orthorhombic IrO$_{2}$H (space group Pmn2$_{1}$); r2SCAN meta-GGA; calculated band gap: 1.77 eV